Calculations on a (001)-oriented surface of perovskite ytterbium orthochromite (outermost layer 2 O, subsurface O) with r²SCAN yield a work function of 4.6 eV.